We ran rev-vdW-DF2 on B1 BaO and found that its highest Γ-point phonon frequency of the simulation cell is 181.3 cm-1. We ran PET-OMat-S (machine-learned potential) on orthorhombic W2TeO9 [Imma, no. 74] (Imma ordering, 67% unlike pairs) and found that its highest Γ-point phonon frequency of the simulation cell is 985.7 cm-1 and its energy relative to the Cmmm ordering is -6.842 meV per atom.